First-principles data

We ran DFT-r2SCAN on Ag4MnCoAl2S8 (space group C2) and found that its average distance from Mn to its 4 nearest neighbors is 2.333 Å and its average distance from Co to its 4 nearest neighbors is 2.256 Å.
We ran DFT-r2SCAN on Cu4MnHgGe2Te8 (space group Amm2, no. 38) and found that its average distance from Mn to its 4 nearest neighbors is 2.752 Å.